Calculated properties

Al at the Si position (Al(Si)) in zinc-blende Ge0.5Si0.5 (F-43m) (ordered structure, -1 charge state) was studied in PBEsol, where its radial distance R of the 4 nearest Ge atoms from Al equals 2.44 Å and its Al–Ge stretching force constant for the 4 nearest Ge neighbors equals 7.2 eV/Å².